DFT results

Within HSE06, sarabauite CaSb<sub>10</sub>O<sub>10</sub>S<sub>6</sub> is found to have an enthalpy of formation of -1.06 eV atom⁻¹.
Within r2SCAN, GdCl3 in Cmcm is found to have an enthalpy of formation of -2.60 eV atom⁻¹. As measured, GdCl3 (P63/m) has a formation enthalpy of -1008 kJ/mol (298 K).
GaSiO3 in P-31m was studied in r2SCAN+rVV10, where its enthalpy of formation equals -2.51 eV atom⁻¹.
orthorhombic MnFeAl in Pmmm was studied in r2SCAN, where its enthalpy of formation equals -0.14 eV atom⁻¹.
Within r2SCAN, trigonal Bi<sub>2</sub>FeO<sub>6</sub> in P321 is found to have an enthalpy of formation of -1.20 eV atom⁻¹.
hexagonal NaCu<sub>2</sub>Al<sub>3</sub> in P6/mmm was studied in r2SCAN, where its enthalpy of formation equals -0.07 eV atom⁻¹.
Ca5PbGe2 in I4/mcm was studied in r2SCAN+rVV10, where its enthalpy of formation equals -0.77 eV atom⁻¹.
DyCu₄Be in P6̄m2 was studied in r2SCAN, where its enthalpy of formation equals -0.17 eV atom⁻¹.
orthorhombic La<sub>2</sub>NHCl<sub>2</sub> in Ibam was studied in HSE06, where its enthalpy of formation equals -1.97 eV atom⁻¹.
BaBi2O4 in C2/m was studied in r2SCAN+rVV10, where its enthalpy of formation equals -1.88 eV atom⁻¹.
Within r2SCAN, orthorhombic Nd<sub>11</sub>Ir<sub>4</sub>Tl<sub>9</sub> in Cmmm is found to have an enthalpy of formation of -0.61 eV atom⁻¹.
Within r2SCAN, monoclinic HgAu<sub>2</sub>GeSeS<sub>3</sub> in Cm is found to have an enthalpy of formation of -0.15 eV atom⁻¹.
Within r2SCAN, Fe3Al4 in I4/mmm is found to have an enthalpy of formation of -0.20 eV atom⁻¹.
Within r2SCAN, half-Heusler LiInSn in F-43m is found to have an enthalpy of formation of -0.27 eV atom⁻¹.
C11b Zr<sub>2</sub>Pd was studied in r2SCAN+rVV10, where its enthalpy of formation equals -0.49 eV atom⁻¹.
Within r2SCAN, ErOF in R-3m is found to have an enthalpy of formation of -4.27 eV atom⁻¹.
Within r2SCAN+rVV10, tetragonal Tl<sub>4</sub>Sb in P4/mcc is found to have an enthalpy of formation of 0.04 eV atom⁻¹.
Within r2SCAN, orthorhombic SrLa<sub>4</sub>Pt<sub>4</sub> in Pnma is found to have an enthalpy of formation of -1.08 eV atom⁻¹.
Cu4CdZnSn2S8 in P-42m was studied in HSE06, where its enthalpy of formation equals -0.56 eV atom⁻¹.
Within r2SCAN, rhombohedral Ti<sub>2</sub>CO in R-3m is found to have an enthalpy of formation of -1.96 eV atom⁻¹.
Within r2SCANh, Mg4InGa7Sn4N16 in I-4 is found to have an enthalpy of formation of -0.50 eV atom⁻¹.
Within r2SCAN+rVV10, monoclinic CsAlTe<sub>3</sub> in P2<sub>1</sub>/c is found to have an enthalpy of formation of -0.79 eV atom⁻¹.
CaRh4Zn8 in I4/mmm (no spin) was studied in r2SCAN, where its enthalpy of formation equals -0.43 eV atom⁻¹.
Within r2SCAN, monoclinic PtSnO<sub>4</sub> in P2/m is found to have an enthalpy of formation of -1.22 eV atom⁻¹.